Formula  Space group  Case  Functional  Mean NN distance [Å]  Geometric slab thickness excluding atomic radii [Å]  Smallest interatomic separation [Å]
tetragonal ZnRh2Ge(110) slab  P4/mmm, #123  8.5 Å thick film  r2SCAN meta-GGA  2.522  6.746  2.440